Calculated properties

* MoWOF8 (space group Cm, #8): vdW-DF-C09 (remark: doubtful: the cells may be in different spin or electronic states, so their differences needn't come from the stated change) ΔE_mix vs. C2/m W2OF8 and C2/m Mo2OF8 -25.16 meV per atom